{"compound": "4H-silicon carbide", "space_group": "P6₃mc, no. 186", "system": "boron at the silicon position complexed with interstitial carbon, 4H polytype, charge -1, on the Si site with 4 C at 1.88 to 1.89 Å, atom: B with 3 C at 1.48 to 1.61 Å, part of the defect", "method": "HSE06 ΔSCF on r2SCAN geometries", "remark": "such values missed their lab check, which had only other elements", "core-level B 1s binding-energy shift (relative to B on Si's site at charge -1) [eV]": -0.55}
{"compound": "Si(100)-(2×1) with every dimer capped by one OH and one H, the OH groups aligned on one side of the row", "system": "B atom (in BCl2; bonded to 2 Cl, and to O of the surface) of reacted BCl3 (split into BCl2HO (with OH from the slab, with no bond to the surface) and Cl (on Si)), coverage 0.85 × 10¹⁴ cm⁻²", "method": "PBEsol ΔSCF on r2SCAN+rVV10 geometries", "remark": "not checked against measurements; other products may be lower", "core-level B 1s binding-energy shift (relative to B bonded to 3 Cl in gaseous BCl3) [eV]": -2.52}
{"compound": "α-quartz SiO2(0001) with 9.7 geminal silanols per nm²", "system": "B atom (bonded to 3 F, and to O of the surface) of intact adsorbed BF3, coverage 0.70 per nm²", "method": "r2SCAN ΔSCF on r2SCAN+rVV10 geometries", "remark": "not checked against measurements", "core-level B 1s binding-energy shift (relative to B bonded to 3 F in gaseous BF3) [eV]": -2.62, "initial-state part of the B 1s shift (relative to B bonded to 3 F in gaseous BF3) [eV]": -0.86, "final-state (screening) part of the B 1s shift (relative to B bonded to 3 F in gaseous BF3) [eV]": -1.76}
{"compound": "bare, unpassivated (001) surface of the monoclinic polymorph of HfO₂", "system": "B atom (in BCl2; bonded to 2 Cl, and to 2 O of the surface) of reacted BCl3 (split into BCl2 (on Hf and O) and Cl (on Hf)), coverage 0.95 × 10¹⁴ cm⁻²", "method": "HSE06 ΔSCF on r2SCAN+rVV10 geometries", "remark": "not checked against measurements; the surface is metastable, as it has a lower form; other products may be lower", "core-level B 1s binding-energy shift (relative to B bonded to 3 Cl in gaseous BCl3) [eV]": -1.58}
{"compound": "h-boron nitride", "system": "boron vacancy, at the measured lattice, charge -3, atom: B with 4 N at 1.50 to 1.66 Å, 2.9 Å from the defect", "method": "HSE06 ΔSCF on r2SCAN geometries", "remark": "such values missed their lab check, which had only other elements", "core-level B 1s binding-energy shift (relative to the perfect crystal) [eV]": -2.66}
{"compound": "RuAl(110) (clean surface)", "system": "B atom (in BCl2; bonded to 2 Cl, and to 2 Ru of the surface) of reacted BCl3 (split into BCl2 (on Ru) and Cl (on Al and Ru)), coverage 1.00 × 10¹⁴ cm⁻²", "method": "r2SCAN ΔSCF on r2SCAN+rVV10 geometries", "remark": "not checked against measurements; other products may be lower", "core-level B 1s binding-energy shift (relative to B bonded to 3 Cl in gaseous BCl3, after adding the adsorbate-free surface's work function) [eV]": -4.66, "initial-state part of the B 1s shift (relative to B bonded to 3 Cl in gaseous BCl3, after adding the adsorbate-free surface's work function) [eV]": -1.12, "final-state (screening) part of the B 1s shift (relative to B bonded to 3 Cl in gaseous BCl3, after adding the adsorbate-free surface's work function) [eV]": -3.54}
{"compound": "F-terminated amorphous Al₂O₃ (7.2 F nm⁻²)", "system": "B atom (bonded to 3 F, and to O of the surface) of intact adsorbed BF3, coverage 0.90 × 10¹⁴ cm⁻²", "method": "r2SCAN ΔSCF on r2SCAN+rVV10 geometries", "remark": "not checked against measurements; one small patch, and a learned potential made the glass; the surface is metastable, as it has a lower form; a bond of the surface opens", "core-level B 1s binding-energy shift (relative to B bonded to 3 F in gaseous BF3) [eV]": -1.70, "initial-state part of the B 1s shift (relative to B bonded to 3 F in gaseous BF3) [eV]": 0.36, "final-state (screening) part of the B 1s shift (relative to B bonded to 3 F in gaseous BF3) [eV]": -2.06}
{"compound": "α-gallium(III) nitride", "system": "boron at the gallium position complexed with a nitrogen vacancy, charge +3, atom: B with 3 N at 1.52 to 1.53 Å, part of the defect", "method": "PBEsol ΔSCF on r2SCAN geometries", "remark": "such values missed their lab check, which had only other elements", "core-level B 1s binding-energy shift (relative to B on Ga's site at charge 0) [eV]": 0.83}
{"compound": "beta-silicon nitride", "system": "boron at the silicon position complexed with carbon at the nitrogen position, charge +2, on the N site with 3 Si at 1.73 Å, atom: B with 3 N at 1.46 to 1.52 Å, part of the defect", "method": "HSE06 ΔSCF on r2SCAN geometries", "remark": "such values missed their lab check, which had only other elements", "core-level B 1s binding-energy shift (relative to B on Si's site at charge -1) [eV]": 1.68}
{"compound": "bare Ru(0001)", "system": "B atom (in BCl2; bonded to 2 Cl, and to 3 Ru of the surface) of the adsorbed product of the step BCl3 → BCl2* + Cl*, coverage 0.99 per nm²", "method": "r2SCAN ΔSCF on r2SCAN+rVV10 geometries", "remark": "not checked against measurements; the product may have lower forms", "core-level B 1s binding-energy shift (relative to B bonded to 3 Cl in gaseous BCl3, after adding the adsorbate-free surface's work function) [eV]": -4.85, "initial-state part of the B 1s shift (relative to B bonded to 3 Cl in gaseous BCl3, after adding the adsorbate-free surface's work function) [eV]": -1.27, "final-state (screening) part of the B 1s shift (relative to B bonded to 3 Cl in gaseous BCl3, after adding the adsorbate-free surface's work function) [eV]": -3.58}
{"compound": "zinc-blende boron arsenide", "system": "germanium at the boron position, charge +1, atom: B with 4 As at 2.05 to 2.08 Å, 3.4 Å from the defect", "method": "r2SCAN ΔSCF", "remark": "such values missed their lab check, which had only other elements", "core-level B 1s binding-energy shift (relative to the perfect crystal) [eV]": 0.44, "initial-state part of the B 1s shift (relative to the perfect crystal) [eV]": 0.45, "final-state (screening) part of the B 1s shift (relative to the perfect crystal) [eV]": -0.01}
{"compound": "2H-aluminum nitride", "system": "boron at the aluminum position complexed with an aluminum vacancy, charge -3, atom: B with 4 N at 1.50 to 1.76 Å, part of the defect", "method": "r2SCAN ΔSCF", "remark": "such values missed their lab check, which had only other elements", "core-level B 1s binding-energy shift (relative to B on Al's site at charge 0) [eV]": -1.77, "initial-state part of the B 1s shift (relative to B on Al's site at charge 0) [eV]": -1.80, "final-state (screening) part of the B 1s shift (relative to B on Al's site at charge 0) [eV]": 0.03}
{"compound": "germanium-I", "system": "substitutional boron dopant complexed with the oxygen interstitial, at the measured lattice, charge -1, atom: B with 1 O at 1.37 Å and 3 Ge at 2.15 to 2.17 Å, part of the defect", "method": "r2SCAN ΔSCF", "remark": "such values missed their lab check, which had only other elements; one k-point can split like atoms by about 0.3 eV", "core-level B 1s binding-energy shift (relative to B on Ge's site at charge -1) [eV]": 0.61, "initial-state part of the B 1s shift (relative to B on Ge's site at charge -1) [eV]": 0.12, "final-state (screening) part of the B 1s shift (relative to B on Ge's site at charge -1) [eV]": 0.49}
{"compound": "p(2×2)-O/Ir(111) (0.25 ML, fcc hollow)", "system": "B atom (bonded to 3 H, and to 3 Ir of the surface) of intact adsorbed BH3, coverage 0.98 × 10¹⁴ cm⁻²", "method": "PBEsol ΔSCF on r2SCAN+rVV10 geometries", "remark": "not checked against measurements; at best metastable, as a reacted form is lower", "core-level B 1s binding-energy shift (relative to B bonded to 3 H in gaseous BH3, after adding the adsorbate-free surface's work function) [eV]": -3.12}